ordered LiGa<sub>0.5</sub>Al<sub>0.5</sub>S<sub>2</sub> [I-4] by r2SCAN -> average Bader volume of Li 3.7 Å³, average Bader volume of Ga 12.5 Å³, average Bader volume of Al 5.2 Å³, average Bader volume of S 33.5 Å³
ordered Mg<sub>0.8</sub>Zn<sub>0.2</sub>Pd [P4/mmm] by r2SCAN -> L* value 83, a* coordinate in CIELAB color space 1, CIELAB yellow-blue coordinate b* 10, metric chroma C*<sub>ab</sub> 10
magnesium nickel germanide (MgNiGe) [Pnma] by r2SCAN -> calculated energy band gap 0.00 eV
NiPdGe2 [Pmn21] by r2SCAN -> formation energy from the elements -0.30 eV/atom